## YCuAl in P-62m, hexagonal, geometry optimized at the r²SCAN level
DFT (PBEsol) results
ballistic conductance per area (across the (0001) plane): 0.531 ×10¹⁵ S/m²
ballistic conductance per area (across the (10-10) plane): 0.449 ×10¹⁵ S/m²
ballistic conductance per area (across the (11-20) plane): 0.450 ×10¹⁵ S/m²
ballistic conductance per area (across the (10-11) plane): 0.564 ×10¹⁵ S/m²

## hexagonal WC in P-6m2, r2SCAN structure
hybrid DFT (HSE06) results
ballistic conductance per area (across the (0001) plane): 0.178 ×10¹⁵ S/m²
ballistic conductance per area (across the (10-10) plane): 0.180 ×10¹⁵ S/m²
ballistic conductance per area (across the (11-20) plane): 0.180 ×10¹⁵ S/m²
ballistic conductance per area (across the (10-11) plane): 0.191 ×10¹⁵ S/m²

## Ta in Im-3m, cubic
r²SCAN (VASP) results
remark: not checked against measurements
ballistic conductance per area (across the (001) plane): 1.77 ×10¹⁵ S/m²
ballistic conductance per area (across the (110) plane): 1.71 ×10¹⁵ S/m²
ballistic conductance per area (across the (111) plane): 1.71 ×10¹⁵ S/m²
ballistic conductance per area (mean over all planes): 1.73 ×10¹⁵ S/m²

## Mo2IrB2 in Pnnm, orthorhombic, crystal structure from r2SCAN, cell edges c, a, b in order of increasing length
hybrid DFT (HSE06) results
ballistic conductance per area (across the (001) plane): 0.425 ×10¹⁵ S/m²
ballistic conductance per area (across the (100) plane): 0.401 ×10¹⁵ S/m²
ballistic conductance per area (across the (010) plane): 0.566 ×10¹⁵ S/m²
ballistic conductance per area (across the (110) plane): 0.496 ×10¹⁵ S/m²
ballistic conductance per area (across the (101) plane): 0.425 ×10¹⁵ S/m²
ballistic conductance per area (across the (011) plane): 0.451 ×10¹⁵ S/m²

## Li2MgIn in Fm-3m, cubic
DFT (PBEsol) results
remark: not checked against measurements
ballistic conductance per area (across the (001) plane): 0.637 ×10¹⁵ S/m²
ballistic conductance per area (across the (110) plane): 0.661 ×10¹⁵ S/m²
ballistic conductance per area (across the (111) plane): 0.685 ×10¹⁵ S/m²
ballistic conductance per area (mean over all planes): 0.663 ×10¹⁵ S/m²

## MgZn2-type ZrRe2, geometry optimized at the r²SCAN level
r²SCAN+SOC results
ballistic conductance per area (across the (0001) plane): 0.556 ×10¹⁵ S/m²
ballistic conductance per area (across the (10-10) plane): 0.537 ×10¹⁵ S/m²
ballistic conductance per area (across the (11-20) plane): 0.551 ×10¹⁵ S/m²
ballistic conductance per area (across the (10-11) plane): 0.557 ×10¹⁵ S/m²

## LaSn2 in Cmmm, orthorhombic, r²SCAN geometry, a < c < b setting
DFT (r2SCAN) results
ballistic conductance per area (across the (001) plane): 0.387 ×10¹⁵ S/m²
ballistic conductance per area (across the (100) plane): 0.457 ×10¹⁵ S/m²
ballistic conductance per area (across the (010) plane): 0.294 ×10¹⁵ S/m²
ballistic conductance per area (across the (110) plane): 0.448 ×10¹⁵ S/m²
ballistic conductance per area (across the (101) plane): 0.414 ×10¹⁵ S/m²
ballistic conductance per area (across the (011) plane): 0.384 ×10¹⁵ S/m²

## α2-Au3Zn, crystal structure from r²SCAN, lattice constants ordered c < b < a
r²SCAN+SOC results
ballistic conductance per area (across the (001) plane): 0.370 ×10¹⁵ S/m²
ballistic conductance per area (across the (100) plane): 0.307 ×10¹⁵ S/m²
ballistic conductance per area (across the (010) plane): 0.386 ×10¹⁵ S/m²
ballistic conductance per area (across the (110) plane): 0.384 ×10¹⁵ S/m²
ballistic conductance per area (across the (101) plane): 0.368 ×10¹⁵ S/m²
ballistic conductance per area (across the (011) plane): 0.388 ×10¹⁵ S/m²